Simulation summary

| Compound | Space group | Case | Functional | Remark | Result |
|---|---|---|---|---|---|
| Ti3NbC2N2 | P4mm | fixed Ti3VC2N2 cell | HISS | - | calculated energy gap 0.00 eV |
| HfSnSe4 | P-3m1 | 1/1 SL | HSE06+D3(BJ) | - | calculated energy gap 1.13 eV |
| TiMoCu | P4/nmm | - | PET-MAD-S 1.6 (machine-learned potential) | - | softest optical mode frequency at q = 0 (negative if unstable) 103.6 cm^-1 |
| monoclinic Cu2SiS3 | - | -1.5% equibiaxial strain in (001) | CHGNet 0.3.0 (machine-learned potential) | - | strain energy per atom 1.818 meV/atom; avg. in-plane stress (+ = tension) -1.112 GPa |
| TaNbC | P-1 | - | r²SCAN | - | calculated energy gap 0.00 eV |
| HfZrMoCu | F-43m | - | PET-OMat-S (machine-learned potential) | - | V/N 17.8 Å³/atom |
| TiGe2O6 | P-31m | - | LDA | - | E_f -2.43 eV per atom |
| InGa2BAs4 | R3m | -0.8% equibiaxial strain in (0001) | HISS | - | strain energy per atom 1.494 meV/atom; avg. in-plane stress (+ = tension) -1.421 GPa |
| NbSnSSe3 | P3m1 | - | SOGGA | - | density of states within about 0.2 eV of the Fermi energy 0.609 states/eV per atom |
| B4N2PAs | P3m1 | - | PET-OMat-S (machine-learned potential) | without LO-TO splitting | highest optical phonon frequency at Γ 930 cm^-1 |
| Na2Pt | Fm-3m | - | PBE0 | - | calculated Eg^dir 1.852 eV |
| AgNaSn2F6 | R3 | - | r²SCAN | - | E_f -2.29 eV per atom |